DFT results

- Ni1 V1 in P4/mmm, no. 123: HISS B_0 237 GPa
- Ni1 Ru1 Y2 in P4/mmm, no. 123: MACE-MPA-0 (machine-learned potential) B_0 91 GPa
- Ag4 Au2 Nb1 Se8 Ta1 in P-4m2, no. 115: PET-MAD-S 1.6 (machine-learned potential) B_0 25 GPa
- C2 S1 Si1 Ti4 in P-6m2, no. 187: PET-OMat-S (machine-learned potential) B_0 171 GPa
- Ag1 Y3 Zn2 in P-3m1, no. 164: DFT-PBEsol B_0 70 GPa
- Ba2 Se5 Si1 in Cm, no. 8: DFT-PBEsol B_0 31 GPa
- B2 N1 P1 in I-42d, no. 122: SOGGA11 B_0 253 GPa
- As3 Cs4 P1 Zn4 in Imm2, no. 44: DFT-PBEsol B_0 34 GPa
- B1 gallium nitride: DFT-PBEsol B_0 231 GPa [experiment: bulk modulus 208 GPa (NaCl type, high-pressure phase, equation-of-state fit, high-pressure X-ray diffraction)]
- Lu2 Se7 Si2 in C2/m, no. 12: DFT-PBEsol B_0 46 GPa
- LuTaO4 in I-4m2: DFT (LDA) (remark: doubtful: the cell is unstable against strain in DFT) B_0 186 GPa
- C2 Cd1 N4 Zn1 in R-3m, no. 166, 1 + 1 superlattice: DFT-PBEsol B_0 108 GPa